At the DFT-PBEsol level, CrCdO₂ (#166) shows an E_f of -1.5 eV per atom.

According to rSCAN, Cu2HgPbSeTe3 (Cm) has a density of states N(E) averaged over approximately E_F ± 0.2 eV of 0.241 states/eV per atom.

At the DFT-PBEsol level, CoCu (#164) (P = 5 GPa) shows a density of states N(E) averaged over approximately E_F ± 0.2 eV of 0.741 states/eV per atom, a DOS spin polarization near E_F of -56.13 %, a largest atomic spin magnetic moment of 1.611 μ_B, a spin-orbit-induced magnetic anisotropy energy (positive for an easy axis) of 0.026 meV per atom, a volumetric magnetocrystalline anisotropy K_mc (positive for easy axis, negative for easy plane) of 0.394 MJ/m³ and an atomic orbital magnetic moment (most magnetic element) of 0.069 μ_B.

According to WC, In₂S₂Te (#71) (using the Sc₂S₂Te cell parameters) has a density of states N(E) averaged over approximately E_F ± 0.2 eV of 0.454 states/eV per atom.

According to DFT-PBEsol, Fe₅Pt₄Co (#123) has a bulk modulus B_0 of 228 GPa.

According to PET-OMAD-S (machine-learned potential), Zr2Ir2GaAl (P-6m2) has an E_f of -0.8 eV per atom.

According to DFT-r2SCAN, MgNa2SnS4 (P-42m) has a V/N of 26 Å³/atom.

According to r²SCAN+rVV10, Sn2C3 (Imm2) has a calculated band-gap energy of 0.0 eV.